Simulation summary

According to r²SCAN, YRh2Cu3 (space group P6/mmm) has a width of the photon-energy range with hyperbolic dispersion of 0.00 eV and a mean interband ε″ (800–2500 nm) of 42.
According to r²SCAN, LaTa2N4 (space group Cmcm, no. 63) has a 5d orbital population per La atom (occupied states) of 1.4, an occupied La 5d band center relative to the Fermi level of -4.38 eV, a 4f orbital population per La atom (occupied states) of 0.3, an occupied La 4f band center relative to the Fermi level of -3.11 eV, a 5d orbital population per Ta atom (occupied states) of 2.7 and an occupied Ta 5d band center relative to the Fermi level of -4.91 eV.
According to r²SCAN shifted to the HSE06 gap, BaSc(AsO4)2 (space group C2/m) has a refractive index in the long-wavelength limit of 1.78, an electronic dielectric constant of 3.17, a real refractive index (589 nm) of 1.86, a birefringence Δn at long wavelengths of 0.237, an optical birefringence at 589 nm of 0.370 and a constringence of 10.
At the r²SCAN+rVV10 level, C10H16Br3HgN (space group P-1, no. 2) shows an average Bader volume per N atom of 7.3 Å3, an average Bader volume per H atom of 6.2 Å3, an average Bader volume per Hg atom of 25.1 Å3, an average Bader volume per C atom of 10.2 Å3 and an average Bader volume per Br atom of 39.0 Å3.
At the r²SCAN level, Ti3Rh2Ga3 (space group P-62m, no. 189) shows a real permittivity ε′ at 633 nm of -4.2 and an imaginary relative permittivity (2nk) at 633 nm of 25.
At the r²SCAN level, CaAgZnSn2 (space group I-4m2, no. 119) shows a volume of 24.0 Å³ per atom.
According to r²SCAN, TiV2Mo (space group P4/mmm, no. 123) has a principal EFG component Vzz at the Ti site of -0.78 ×10²¹ V/m², an EFG asymmetry parameter η at the Ti site of 0.14, an abs(CQ) for Ti of 4.66 MHz, a highest pure quadrupole resonance frequency of titanium of 0.997 MHz, a principal EFG component Vzz at the V site of -0.20 ×10²¹ V/m² and an EFG asymmetry parameter η at the V site of 0.79.
According to r²SCAN+rVV10, SnSO4 (tin(II) sulfate) (space group P-1, no. 2) has an average Bader volume per Sn atom of 22.1 Å3, an average Bader volume per S atom of 3.5 Å3 and an average Bader volume per O atom of 15.1 Å3.
At the r²SCAN level, Y3Hf3TaN8 (space group R-3m, no. 166) shows a C11 of 417 GPa, a C12 of 104 GPa, a C13 of 107 GPa, a C33 of 398 GPa, a C44 of 148 GPa and a C14 of -13.9 GPa.
According to r²SCAN, Sr2PtZrO6 (space group Fm-3m, no. 225) has an E_above_hull of 0.0 meV per atom, a cohesive energy (E_coh) of 5.87 eV per atom, a crystal density of 7.03 g/cm³ and a heat of formation with spin-orbit effects included of -2.678 eV per atom.
At the r²SCAN level, La3Pd (space group Pnma, no. 62) shows a La 5d partial density of states at the Fermi level per eV per La atom of 0.97, a La 4f partial density of states at the Fermi level per eV per La atom of 0.10 and a Pd 4d partial density of states at the Fermi level per eV per Pd atom of 0.11.
At the r²SCAN level, Ba2AuIn3 (space group Cm, no. 8) shows a plasma energy ħω_p of 2.80 eV, a root-mean-square Fermi velocity of 3.77 ×10⁵ m/s, a ρλ of 28.2 ×10⁻¹⁶ Ω m², a ħω_p,min of 2.25 eV, a maximum plasma frequency of 3.38 eV and a ρλ along the most favorable axis of 20.3 ×10⁻¹⁶ Ω m².